DFT results

tetragonal Al5Ni2TaTi2 (P4/mbm, #127), point defect V_{Al}⁰ (next to 4 Al, 4 Ni and 4 Ti), 40-atom supercell, elemental reference states | HSE06 hybrid DFT (remark: doubtful: it includes the strain energy of another functional's geometry) | formation energy E_f 1.42 eV
Tl2Se5, (010) film, about 12 Å thick, with Te for the outermost Se | HSE06 hybrid DFT | IP 4.76 eV